[DFT-PBE] HfZrNi₆ (space group P6̄m2), ε_[112̄0] = +3%, uniaxial: average DOS within approximately ±0.2 eV of the Fermi level = 0.268 states/eV per atom, E_strain = 6.842 meV/atom